Simulation summary

Q: What does RPBE give for OH adsorbed on bare Rh(111) (coverage 1.01 per nm², intact)?
A: The minimum O-Rh distance between adsorbate O and surface Rh is 2.17 Å.